First-principles data

[rev-vdW-DF2//r2SCAN+rVV10] amorphous Si3N4 with 4.3 NH2 and 4.3 NH per nm², reaction [C2H3O2]* + Hf(OtBu)4 → OtBu* + [C2H3O2]Hf(OtBu)3 (Hf(OtBu)4 = tetrakis(tert-butoxo)hafnium) at a full inhibitor layer of acetic acid (bound by AcOH + NH2* → C2H3O2* + NH3; 4.3 per nm²), 1.16 nm² cell (remark: not checked against measurements; a higher saddle may lie on the way; from a constrained structure, not a true saddle; its edge-sharing tetrahedra may be unusually reactive; one patch of a glass that a learned potential made; the slab has a lower form): transition-state energy (relative to the separated reactants) = 2.04 eV
[ωB97X-D3(BJ)] transition state of the gas-phase silylation Rh(acac)(cod) + SiH4 → Rh(SiH3)(cod) + Hacac, singlet path, step 2 of 2; Hacac: acetylacetone (enol), acac: acetylacetonate, cod: 1,5-cyclooctadiene: Rh-O distance (bond that the reaction breaks) = 2.01 Å, Rh-O Mayer bond order (bond that the reaction breaks) = 0.44, H-Si distance (bond that the reaction breaks) = 2.25 Å, H-Si Mayer bond order (bond that the reaction breaks) = 0.12, Rh-Si distance (bond that the reaction forms) = 2.28 Å, Rh-Si Mayer bond order (bond that the reaction forms) = 0.94
[GGA-PBEsol] MnP-type NiSi (space group Pnma, No. 62), vacancy-assisted diffusion of substitutional niobium on nickel sites, path: the lowest for long-range travel along one line (remark: a rival form or path lies close; not checked against measurements): migration volume (positive if pressure raises the barrier) = 4.4 Å³, slope of the migration barrier with tensile biaxial strain in the (001) plane = -142 meV/%, slope of the migration barrier with tensile strain under uniaxial stress along [100] = -163 meV/%
[r2SCAN (VASP)] hexagonal SiC (space group P6_3mc, No. 186), substitutional Hf on the Si site at the (5,3) triple Shockley stacking fault on the (0001) plane, 4H phase, Zhdanov symbol read toward the Si-terminated face, defect charge 0, with respect to its quasi-cubic bulk site (remark: not checked against measurements): site energy (0.9 Å from the fault's middle towards the anion face, in cubic stacking) = 0.195 eV, site energy (1.6 Å from the fault's middle towards the cation face, in hexagonal stacking) = 0.225 eV, site energy (3.5 Å from the fault's middle towards the anion face, in cubic stacking) = 0.204 eV, site energy (4.1 Å from the fault's middle towards the cation face, in cubic stacking) = 0.012 eV, site energy (14.2 Å from the fault's middle towards the cation face, in hexagonal stacking) = 0.230 eV
[scalar-relativistic r2SCAN] isolated system of one neutral scandium atom and one neutral palladium atom, lowest-energy electronic state found: energy of the next electron configuration found above the lowest (0.45 Å apart) = 0.89 eV, energy of the next electron configuration found above the lowest (0.5 Å apart) = 0.41 eV, energy of the next electron configuration found above the lowest (0.6 Å apart) = 0.29 eV, energy of the next electron configuration found above the lowest (0.9 Å apart) = 1 eV, energy of the next electron configuration found above the lowest (1 Å apart) = 0.88 eV, energy of the next electron configuration found above the lowest (1.1 Å apart) = 0.66 eV
[r²SCAN] oxygen vacancy with incorporated sulfur near the interface of amorphous SiO2 on amorphous InGaZnO4, model 2, 1.3 Å into the a-InGaZnO4 from interface 2 (remark: one site in one model; a metastable level in HSE06; the glass itself may hold the carrier; the same calculation in HSE06 missed its lab check): transition level above valence band of amorphous InGaZnO4 (+1/0) = 0.23 eV
[HSE06 on r2SCAN geometries] a-In-Ga-O (cation ratio In:Ga = 2:1), In atom (bonded to 6 O at 2.12 to 2.45 Å), no defects, quench #1 (remark: such values missed their lab check, which had only other elements; a learned potential made the glass): quadrupole coupling C_Q of ¹¹⁵In = 263 MHz
[ωB97M-V/SMD//B3LYP-D4] aqueous cleavage of the Si-O bond of Si(OH)3-OSiH3 (a cluster model of SiO2) by water (helped by acetic acid), 3 additional explicit water molecules, 1 M etchant, associative mechanism (remark: this method missed its lab check): electronic energy of the reactant complex relative to the separated reactants = -53.4 kJ/mol, electronic energy of the first transition state relative to the separated reactants (Si-O forms) = -7.8 kJ/mol, electronic energy of the first intermediate relative to the separated reactants (adduct) = -19.6 kJ/mol, electronic energy of the second transition state relative to the separated reactants (H transfer) = 9.7 kJ/mol, electronic energy of the second intermediate relative to the separated reactants (adduct) = 4.0 kJ/mol, electronic energy of the third transition state relative to the separated reactants (H transfer) = 8.7 kJ/mol
[r2SCAN ΔSCF on r2SCAN+rVV10 geometries] 2×1-reconstructed Si(100) slab with both atoms of every dimer singly F-terminated, Co atom (in C7H5CoO2; bonded to 7 C) of reacted CoCp(CO)2 (inserted into a surface Si-Si bond), adsorbed at an areal density of 0.85/nm² (remark: not checked against measurements; other products may be lower; less sure for a transition metal in a compound): core-level Co 2p3/2 binding-energy shift (relative to Co bonded to 7 C in gaseous CoCp(CO)2) = -0.53 eV, initial-state part of the Co 2p3/2 shift (relative to Co bonded to 7 C in gaseous CoCp(CO)2) = 1.42 eV, final-state (screening) part of the Co 2p3/2 shift (relative to Co bonded to 7 C in gaseous CoCp(CO)2) = -1.95 eV
[r2SCAN+rVV10//rev-vdW-DF2] HI* → H* + I* on Mo(321) (remark: not checked against measurements): reaction energy (each species adsorbed separately) = -2.75 eV
[rev-vdW-DF2] *CH3C(CH)CH2 → *CH3C(C)CH2 + *H on Al3Ta(110) (Al-terminated) (remark: not checked against measurements): reaction energy (each species adsorbed separately) = 0.35 eV
[RPBE + defect scattering theory] cubic AlNi (space group Pm-3m, No. 221), point defect F_{i} (remark: not checked against measurements): residual resistivity in the dilute limit = 8.04 μΩ cm per at.%
[r2SCAN + transition-state theory] O-vacancy defect in a-In-Ga-Zn-O of metal composition In:Ga:Zn = 10:1:1 (atomic), mean over samples (remark: a learned potential made the glass; not checked against measurements): log10 of the defect's diffusivity in cm²/s (at 100 °C, Fermi level at the conduction band minimum, with trapping at charge 0) = -18.1, log10 of the defect's diffusivity in cm²/s (at 200 °C, Fermi level at the conduction band minimum, with trapping at charge 0) = -14.8, log10 of the defect's diffusivity in cm²/s (at 300 °C, Fermi level at the conduction band minimum, with trapping at charge 0) = -12.6, log10 of the defect's diffusivity in cm²/s (at 400 °C, Fermi level at the conduction band minimum, with trapping at charge 0) = -11.1
[transition-state theory with Eckart tunneling on ωB97M-V//ωB97X-D3(BJ)] the gas-phase reaction Hf(MeCp)2(CH3)2 + SiH3NHSiH3 → Hf(N(SiH3)2)(MeCp)2(CH3) + CH4, second reactant: a molecular model of an imide bridge; surface modeled: silicon nitride (remark: not checked against measurements): log10 of the reaction probability per collision (100 °C, high-pressure limit) = -16.4, log10 of the reaction probability per collision (200 °C, high-pressure limit) = -14.7, log10 of the reaction probability per collision (300 °C, high-pressure limit) = -13.6, log10 of the reaction probability per collision (400 °C, high-pressure limit) = -12.7
[PBEsol ΔSCF on r2SCAN+rVV10 geometries] hydroxylated monoclinic HfO2(-111), with 2.3 terminal OH and 2.3 bridging OH per nm², O atom (in C4H10O3P; bonded to H and P; donating an H bond to O) of reacted BuPO3H2 (split into C4H10O3P (on Hf) and H (on O)), coverage 0.76 per nm² (remark: not checked against measurements; other products may be lower): core-level O 1s binding-energy shift (relative to O bonded to H and P in gaseous BuPO3H2) = -1.71 eV
[transition-state theory on rev-vdW-DF2//r2SCAN+rVV10] bare (100) face of TiN, reaction [C6H6N]* + MoOCl4 → Cl* + [C6H6N]MoOCl3 at a full inhibitor layer of aniline (bound by aniline → C6H6N* + ½ H2; 4.5 per nm²), 1.78 nm² periodic slab, gas held at 10 Pa (remark: not checked against measurements; an unconfirmed saddle; its electronic state is in doubt; other bonds change too; the adsorbed precursor is ionized, so this holds only at about one per cell; with estimated vibrations): log10 of the net rate per site in s⁻¹, ignoring competing reactions (250 °C) = -3.2, log10 of the net rate per site in s⁻¹, ignoring competing reactions (400 °C) = -2.9, log10 of the net rate per site in s⁻¹, ignoring competing reactions (550 °C) = -2.7